Compound & Space group & System & Method & Remark & Defect formation enthalpy ΔHf [eV] \\
\hline
Tl3AsSe2S & Cm & neutral S-on-Se antisite, 28-atom cell, from the pure elements & DFT-PBEsol & doubtful: it includes the strain energy of another functional's geometry & -0.1 \\
trigonal ordered GaTe0.375Se0.375S0.25 & P3m1 & neutral Ga vacancy (site 2 of 8), 48-atom supercell, elemental reference states & PBE+D3(BJ) & - & 1.6 \\